Calculated properties

aminated monoclinic HfO2(001), with 3.8 bridging NH2 and 3.8 bridging OH per nm², reaction N-H* + Hf(NMe2)4 → N-Hf(NMe2)3* + HNMe2 (Hf(NMe2)4 = tetrakis(dimethylamido)hafnium), 1.06 nm² cell | r²SCAN+rVV10 (remark: this method missed its lab check on barriers; the slab has a lower form) | apparent barrier (transition state vs. separated reactants) -0.94 eV